Computed values

Q: What does LDA give for WMoGeSi$_3$ in No. 99?
A: The mean density of states in a window of roughly ±0.4 eV centred on E$_F$ is 0.149 states/eV per atom.

Task: estimate the revPBE result for a slab model of the (001) surface of FeCoNi (roughly 12 angstroms thick, using the ordered phase's crystallographic axes, outermost iron atoms replaced by palladium).
Answer: WF 4.84 eV

Q: What does PBE0@PBE give for the (11$\bar{2}$0) surface of GaAlAsSb in No. 160 (t$_{film}$ = 8.3 Å)?
A: The calculated electronic band gap is 1.99 eV.

Task: estimate the PBE result for Mg$_4$Sn$_2$SiGeN$_8$ in No. 1.
Answer: average electron effective mass 0.22 m_0

Q: What does PBE+D3(BJ) give for the (100) surface of In2GaP3 in Imm2 (8.0 Å film)?
A: The E$_{vac}$ − E$_{VBM}$ is 5.09 eV.

Q: What does PBE give for the (010) surface of Ag2GeS3 in Cmc21 (7.0 Å film)?
A: The surface formation energy is 0.18 J/m^2.

Task: estimate the PBE result for the (010) surface of Sn2SiGe3 in Cm (6.4 Å film, hydrogen-capped).
Answer: E$_{vac}$ − E$_{VBM}$ 4.74 eV

Q: What does PBE give for the V$_\text{Li}$[0] defect (next to 1 Co, 5 Li and 4 N) in Li$_3$CoN$_2$ in No. 15 (24 atoms/cell)?
A: The mean density of states in a window of roughly ±0.4 eV centred on E$_F$ is 0.394 states/eV per atom, the spin polarisation of the electronic states near the Fermi level is -7.24 %, the net spin magnetization integrated over the cell is 1.887 Bohr magnetons and the largest local magnetic moment (spin contribution) is 0.400 Bohr magnetons.

Q: What does r2SCAN give for the (11$\bar{2}$0) surface of anti-CdCl2-type Y$_2$C (t$_{film}$ = 3.6 Å)?
A: The mean density of states in a window of roughly ±0.2 eV centred on E$_F$ is 0.776 states/eV per atom.

Task: estimate the vdW-DF-C09 result for a freestanding sheet of InS in No. 194 (1 monolayer).
Answer: E$_{vac}$ − E$_{VBM}$ 6.41 eV

Q: What does PBEsol give for the (010) surface of CoB in No. 63 (t$_{film}$ = 14.3 Å)?
A: The WF is 5.16 eV.

Q: What does MACE-MPA-0 (machine-learned potential) give for Fe$_2$PtNi$_3$ in No. 123?
A: The lowest optical-branch frequency at the BZ center (negative for an imaginary mode) is 78.22 1/cm.